crystal; symmetry; case; theory; vacuum work function [eV]
InSn3Se4; P4/mmm, tetragonal; (110) slab, 14.8 Å thick film; DFT-LDA; 4.45
RhGa4; P-421c, tetragonal; (001) slab, 6.5 Å thick film; SCAN; 4.53
Au2InSn; Pmmn, orthorhombic; (100) slab, 8.5 Å thick film; r²SCAN+SOC; 4.46
NbPd2; I4/mmm, tetragonal; (110) slab, 9.4 Å thick film; optB88-vdW; 4.96